{"formula": "Ba3 Fe1 O6 Sb2", "sg": "P-3m1, No. 164", "xc": "vdW-DF", "remark": "not the ground state", "calculated band gap [eV]": 0.00}
{"formula": "Cr2 Mn1 V1", "sg": "I4/mmm, No. 139", "xc": "PBEsol", "density of states within about 0.4 eV of the Fermi level [states/eV per atom]": 0.773}
{"formula": "Ag1 Au2 In1 Mg2 Y3", "sg": "Amm2, No. 38", "xc": "r²SCAN+D3(BJ)-ATM+SOC", "density of states within about 0.2 eV of the Fermi level [states/eV per atom]": 0.639}
{"formula": "C1 Hf6 N6 V1", "sg": "I4/mmm, No. 139", "case": "substitutional F on the N site (site 1 of 3), 16.7% F-doped", "xc": "r2SCAN", "lattice constant a [Å]": 3.128, "lattice constant c [Å]": 34.67, "mean distance from the doped site to its 6 nearest neighbours [Å]": 2.678, "change in volume per atom [%]": 6.760}